Simulation summary

| Formula | Symmetry | Method | Result |
|---|---|---|---|
| CrSeBr | Pmmn | hybrid DFT (HSE06) | calculated direct band gap 1.07 eV |
| InGeTe3 | P-31m | hybrid DFT (HSE06) | calculated direct band gap 1.28 eV; bandgap calculated with spin–orbit coupling (SOC) 0.88 eV |
| KSn(SO4)F | P-1 | hybrid DFT (HSE06) | calculated direct band gap 5.00 eV |
| Zn2SeS | I-42d | hybrid DFT (HSE06) | calculated direct band gap 2.75 eV; bandgap calculated with spin–orbit coupling (SOC) 2.67 eV; D_calc 4.67 g/cm3; energy above the lowest-energy combination of other phases 7 meV atom⁻¹ |
| Ca3SbBO3 | P63/mmc | hybrid DFT (HSE06) | calculated direct band gap 3.24 eV |
| SrLa2O4 | Fd-3m | hybrid DFT (HSE06) | calculated direct band gap 5.14 eV |
| HgCdSeS | R3m | hybrid DFT (HSE06) | calculated direct band gap 0.69 eV |
| RbH3P2O6 | P-1 | hybrid DFT (HSE06) | calculated direct band gap 7.53 eV |
| MgZn2Te3 | Cmc21 | hybrid DFT (HSE06) | calculated direct band gap 2.68 eV |
| Ag2HgGeTe3Se | Cm | hybrid DFT (HSE06) | calculated direct band gap 0.52 eV |
| Be5Te3Se2 | C2 | hybrid DFT (HSE06) | calculated direct band gap 3.25 eV; bandgap calculated with spin–orbit coupling (SOC) 2.62 eV |
| Bi6CoO12 | P-1 | hybrid DFT (HSE06) | calculated direct band gap 1.08 eV; bandgap calculated with spin–orbit coupling (SOC) 0.95 eV |